First-principles data

amorphous SiO2 with a methylated surface, used as a model of SiOCH, having 2.8 Si-CH3 and 1.4 OH per square nanometer, inhibitor layer of 1,2,4-triazole (bound by triazole + OH* → C2H2N3* + H2O), A = 1.45 nm² per cell
functional: rev-vdW-DF2//r2SCAN+rVV10
remark: r2SCAN+rVV10 missed its lab check on layers' densities and losses; another form might fill its gaps; one patch of a glass that a learned potential made; the slab may have a lower form; this layer may not form
saturation coverage θ_sat (filled until no sites remain or further molecules gain over 0.6 eV less than the first): 0.7 molecules per nm²

bare Mo(110) surface, inhibitor layer of acetylacetone (enol) (bound by Hacac → C5H7O2* + ½ H2), A = 1.54 nm² per cell
functional: rev-vdW-DF2//r2SCAN+rVV10
remark: r2SCAN+rVV10 missed its lab check on layers' densities and losses; this form may be reached only by further steps
saturation coverage θ_sat (filled until no sites remain or further molecules gain over 2.0 eV less than the first): 3.3 molecules per nm²

non-crystalline Al2O3 with 7.2 surface OH groups per square nanometer, inhibitor layer of methoxytrimethylsilane (bound by SiMe3(OMe) + H* → SiC3H9* + CH4O), A = 1.11 nm² per cell
functional: optB88-vdW//r2SCAN+rVV10
remark: r2SCAN+rVV10 missed its lab check on layers' densities and losses; one patch of a glass that a learned potential made; sensitive to the site; the slab has a lower form; this layer may not form
saturation coverage θ_sat (filled until no sites remain or further molecules gain over 0.5 eV less than the first): 2.7 molecules per nm²

bare Cu(111) surface, inhibitor layer of 1,3-diisopropylimidazol-2-ylidene (bound by IiPr → IiPr*), A = 1.48 nm² per cell
functional: RPBE//r2SCAN+rVV10
remark: r2SCAN+rVV10 missed its lab check on layers' densities and losses
saturation coverage θ_sat (filled until no sites remain or further molecules gain over 0.5 eV less than the first): 1.3 molecules per nm²